First-principles data

Ga2Sn2Se5 in Pna21, no. 33 by r²SCAN+rVV10 -> electrons per atom (filled shells, Se 4p) 4.5, band centre from the valence band top (filled shells, Se 4p) -2.67 eV
C13H14N2O2S in P21, no. 4 by r²SCAN+rVV10 -> electrons per atom (filled shells, C 2p) 2.9, band centre from the valence band top (filled shells, C 2p) -4.73 eV, electrons per atom (filled shells, H 1s) 0.7, band centre from the valence band top (filled shells, H 1s) -5.76 eV, electrons per atom (filled shells, O 2p) 4.8, band centre from the valence band top (filled shells, O 2p) -3.42 eV
Au7GaSn2Sb2 in I4/mmm, no. 139 by DFT-r2SCAN -> electrons per atom (filled shells, Sn 5s) 1.7, band centre from the Fermi level (filled shells, Sn 5s) -7.34 eV, electrons per atom (filled shells, Sn 5p) 2.6, band centre from the Fermi level (filled shells, Sn 5p) -3.24 eV, electrons per atom (filled shells, Sb 5s) 1.9, band centre from the Fermi level (filled shells, Sb 5s) -9.26 eV
La5Au3Al17 in I4mm, no. 107 by DFT-r2SCAN -> electrons per atom (filled shells, Al 3p) 2.2, band centre from the Fermi level (filled shells, Al 3p) -3.35 eV
CsGaVF6 in P312, no. 149 by r²SCAN+U -> electrons per atom (filled shells, V 3d) 3.4, band centre from the valence band top (filled shells, V 3d) -0.67 eV, electrons per atom (filled shells, F 2p) 5.6, band centre from the valence band top (filled shells, F 2p) -6.09 eV
HfIr2 in I41/amd by DFT-r2SCAN -> electrons per atom (filled shells, Hf 5d) 3.0, band centre from the Fermi level (filled shells, Hf 5d) -3.11 eV, electrons per atom (filled shells, Ir 5d) 7.9, band centre from the Fermi level (filled shells, Ir 5d) -2.96 eV
Hf2ZrNi2Pd2P4 in Pm, no. 6 by DFT-r2SCAN -> electrons per atom (filled shells, Pd 4d) 9.2, band centre from the Fermi level (filled shells, Pd 4d) -4.02 eV, electrons per atom (filled shells, P 3p) 3.8, band centre from the Fermi level (filled shells, P 3p) -4.66 eV
AuSn3As in C2/m, no. 12 by r²SCAN+rVV10 -> electrons per atom (filled shells, Au 5d) 9.5, band centre from the Fermi level (filled shells, Au 5d) -5.54 eV, electrons per atom (filled shells, Sn 5s) 1.6, band centre from the Fermi level (filled shells, Sn 5s) -7.15 eV, electrons per atom (filled shells, Sn 5p) 2.4, band centre from the Fermi level (filled shells, Sn 5p) -3.35 eV
Sr2Au3Ga4Ge in P-4m2, no. 115 by DFT-r2SCAN -> electrons per atom (filled shells, Au 5d) 9.6, band centre from the Fermi level (filled shells, Au 5d) -5.13 eV, electrons per atom (filled shells, Ga 4s) 1.4, band centre from the Fermi level (filled shells, Ga 4s) -6.30 eV, electrons per atom (filled shells, Ga 4p) 2.4, band centre from the Fermi level (filled shells, Ga 4p) -3.12 eV
CrHfTaO6 in P42nm, no. 102 by r²SCAN+U -> electrons per atom (filled shells, Cr 3d) 4.0, band centre from the valence band top (filled shells, Cr 3d) -2.06 eV, electrons per atom (filled shells, Hf 5d) 1.6, band centre from the valence band top (filled shells, Hf 5d) -4.07 eV, electrons per atom (filled shells, Ta 5d) 2.3, band centre from the valence band top (filled shells, Ta 5d) -4.51 eV
Li6Co2O7 in P-1, no. 2 by r²SCAN+U -> electrons per atom (filled shells, Co 3d) 6.9, band centre from the valence band top (filled shells, Co 3d) -3.49 eV, electrons per atom (filled shells, O 2p) 5.1, band centre from the valence band top (filled shells, O 2p) -2.45 eV
VCuAu2 in P4/mmm, no. 123 by DFT-r2SCAN -> electrons per atom (filled shells, V 3d) 3.9, band centre from the Fermi level (filled shells, V 3d) -1.44 eV, electrons per atom (filled shells, Cu 3d) 9.8, band centre from the Fermi level (filled shells, Cu 3d) -2.50 eV, electrons per atom (filled shells, Au 5d) 9.7, band centre from the Fermi level (filled shells, Au 5d) -5.06 eV
Pb3BrCl5 in C2/m, no. 12 by r²SCAN+rVV10 -> electrons per atom (filled shells, Pb 6s) 2.0, band centre from the valence band top (filled shells, Pb 6s) -6.17 eV, electrons per atom (filled shells, Pb 6p) 1.2, electrons per atom (filled shells, Br 4p) 5.4, band centre from the valence band top (filled shells, Br 4p) -1.54 eV, electrons per atom (filled shells, Cl 3p) 5.5
CaRu2Al10 in Cmcm by DFT-r2SCAN -> electrons per atom (filled shells, Ru 4d) 7.7, band centre from the Fermi level (filled shells, Ru 4d) -2.62 eV, electrons per atom (filled shells, Al 3p) 2.2, band centre from the Fermi level (filled shells, Al 3p) -3.81 eV
Ca2InGa3Al4 in P-4m2, no. 115 by DFT-r2SCAN -> electrons per atom (filled shells, Ga 4p) 2.6, band centre from the Fermi level (filled shells, Ga 4p) -3.31 eV, electrons per atom (filled shells, Al 3p) 2.2, band centre from the Fermi level (filled shells, Al 3p) -3.77 eV
KCuP2O6 in C2/c by DFT-r2SCAN -> electrons per atom (filled shells, K 3p) 6.0, band centre from the valence band top (filled shells, K 3p) -12.68 eV, electrons per atom (filled shells, Cu 3d) 9.7, band centre from the valence band top (filled shells, Cu 3d) -0.35 eV, electrons per atom (filled shells, P 3p) 1.0, band centre from the valence band top (filled shells, P 3p) -7.19 eV
La2Ag4GaAl3 in P-4m2, no. 115 by DFT-r2SCAN -> electrons per atom (filled shells, Ga 4s) 1.2, band centre from the Fermi level (filled shells, Ga 4s) -6.35 eV, electrons per atom (filled shells, Ga 4p) 2.4, band centre from the Fermi level (filled shells, Ga 4p) -2.60 eV, electrons per atom (filled shells, Al 3p) 2.4, band centre from the Fermi level (filled shells, Al 3p) -2.28 eV
Au6ZnGa2 in C2/m, no. 12 by DFT-r2SCAN -> electrons per atom (filled shells, Au 5d) 9.7, band centre from the Fermi level (filled shells, Au 5d) -4.66 eV, electrons per atom (filled shells, Zn 3d) 10, band centre from the Fermi level (filled shells, Zn 3d) -7.53 eV, electrons per atom (filled shells, Ga 4s) 1.4, band centre from the Fermi level (filled shells, Ga 4s) -6.46 eV
VNiGe in P21/m, no. 11 by DFT-r2SCAN -> electrons per atom (filled shells, V 3d) 3.9, band centre from the Fermi level (filled shells, V 3d) -1.83 eV, electrons per atom (filled shells, Ni 3d) 8.9, band centre from the Fermi level (filled shells, Ni 3d) -2.44 eV, electrons per atom (filled shells, Ge 4s) 1.4, band centre from the Fermi level (filled shells, Ge 4s) -9.82 eV
GaSnBr5 in Cc, no. 9 by r²SCAN+rVV10 -> electrons per atom (filled shells, Ga 4s) 1.0, band centre from the valence band top (filled shells, Ga 4s) -7.68 eV, electrons per atom (filled shells, Ga 4p) 1.6, electrons per atom (filled shells, Sn 5s) 1.9, band centre from the valence band top (filled shells, Sn 5s) -4.72 eV, electrons per atom (filled shells, Sn 5p) 1.5
NaSn2(AsO4)3 in R-3c, no. 167 by DFT-r2SCAN -> electrons per atom (filled shells, Sn 5s) 0.6, band centre from the valence band top (filled shells, Sn 5s) -7.60 eV, electrons per atom (filled shells, Sn 5p) 0.9, band centre from the valence band top (filled shells, Sn 5p) -4.96 eV, electrons per atom (filled shells, As 4s) 0.5, band centre from the valence band top (filled shells, As 4s) -8.76 eV
La2MgNi4Ge3 in P-4m2, no. 115 by DFT-r2SCAN -> electrons per atom (filled shells, La 5d) 2.3, band centre from the Fermi level (filled shells, La 5d) -2.57 eV, electrons per atom (filled shells, La 4f) 0.2, band centre from the Fermi level (filled shells, La 4f) -1.73 eV, electrons per atom (filled shells, Ni 3d) 8.9, band centre from the Fermi level (filled shells, Ni 3d) -1.84 eV
La2AlCrS6 in P21/c, no. 14 by DFT-r2SCAN -> electrons per atom (filled shells, S 3p) 4.7, band centre from the valence band top (filled shells, S 3p) -2.27 eV
NH4ReCl6 in C2/c, no. 15 by r²SCAN+rVV10 -> electrons per atom (filled shells, Cl 3p) 5.3, band centre from the Fermi level (filled shells, Cl 3p) -2.84 eV
Ca3Ni7C2 in R-3m, no. 166 by DFT-r2SCAN -> electrons per atom (filled shells, Ni 3d) 8.8, band centre from the Fermi level (filled shells, Ni 3d) -2.11 eV, electrons per atom (filled shells, C 2p) 3.6, band centre from the Fermi level (filled shells, C 2p) -5.51 eV
ScWFe4 in F-43m, no. 216 by DFT-r2SCAN -> electrons per atom (filled shells, Sc 3d) 2.0, band centre from the Fermi level (filled shells, Sc 3d) -2.31 eV, electrons per atom (filled shells, W 5d) 5.0, band centre from the Fermi level (filled shells, W 5d) -2.61 eV, electrons per atom (filled shells, Fe 3d) 6.8, band centre from the Fermi level (filled shells, Fe 3d) -2.66 eV
CaPtGaAl2 in I4mm by DFT-r2SCAN -> electrons per atom (filled shells, Al 3p) 2.2, band centre from the Fermi level (filled shells, Al 3p) -3.62 eV
IrSbSe4 in C2/m, no. 12 by r²SCAN+rVV10 -> electrons per atom (filled shells, Ir 5d) 7.6, band centre from the valence band top (filled shells, Ir 5d) -2.81 eV, electrons per atom (filled shells, Sb 5s) 1.6, band centre from the valence band top (filled shells, Sb 5s) -9.96 eV, electrons per atom (filled shells, Sb 5p) 2.6, electrons per atom (filled shells, Se 4p) 4.3
Na4Al3Ta(PO4)6 in P1 by DFT-r2SCAN -> electrons per atom (filled shells, O 2p) 5.1, band centre from the valence band top (filled shells, O 2p) -3.08 eV
CeIn3 in Pm-3m, no. 221 by DFT-r2SCAN -> electrons per atom (filled shells, Ce 5d) 2.6, band centre from the Fermi level (filled shells, Ce 5d) -2.09 eV, electrons per atom (filled shells, Ce 4f) 1.1, band centre from the Fermi level (filled shells, Ce 4f) -0.20 eV, electrons per atom (filled shells, In 5s) 1.1, band centre from the Fermi level (filled shells, In 5s) -5.19 eV
RbScO2 in R-3m, no. 166 by DFT-r2SCAN -> electrons per atom (filled shells, Rb 4p) 5.9, band centre from the valence band top (filled shells, Rb 4p) -10.21 eV, electrons per atom (filled shells, Sc 3d) 1.2, band centre from the valence band top (filled shells, Sc 3d) -1.82 eV, electrons per atom (filled shells, O 2p) 5.1, band centre from the valence band top (filled shells, O 2p) -1.37 eV
Tm6Ni2Sn in Immm, no. 71 by DFT-r2SCAN -> electrons per atom (filled shells, Tm 5d) 2.1, band centre from the Fermi level (filled shells, Tm 5d) -1.77 eV, electrons per atom (filled shells, Ni 3d) 8.8, band centre from the Fermi level (filled shells, Ni 3d) -2.22 eV, electrons per atom (filled shells, Sn 5s) 1.3, band centre from the Fermi level (filled shells, Sn 5s) -7.94 eV